crystal & case & method & remark & result \\
\hline
near-interfacial V_O defect containing 2 added H atoms, a-HfO$_2$ on a-InGaZn$_4$O$_7$ & 0.9 Å into the amorphous InGaZn4O7 from interface 2 & r2SCAN & one site in one model; a metastable level in HSE06; the glass itself may hold the carrier; the passivant doesn't stay bonded at the defect; the defect moves or rebonds away from this site; includes a wider rearrangement of the stack; its depth differs with its charge; the same calculation in HSE06 missed its lab check & (+3/+2) charge transition level above the a-InGaZn$_4$O$_7$ VBM 0.29 eV \\
O vacancy in the vicinity of the a-InGaZn$_4$O$_7$/a-Al$_2$O$_3$ interface & 5.0 Å into the amorphous InGaZn4O7 from interface 1, at a site bonded to 1 Ga + 3 Zn & HSE06 & one site in one model; a metastable level; includes a wider rearrangement of the stack; this method missed its lab check & (+1/0) charge transition level above the a-InGaZn$_4$O$_7$ VBM 1.20 eV; trap level (+1/0) below E$_C$ of a-InGaZn$_4$O$_7$ 1.27 eV; (+1/0) charge transition level above the a-Al$_2$O$_3$ VBM 0.91 eV; trap level (+1/0) below E$_C$ of a-Al$_2$O$_3$ 4.53 eV \\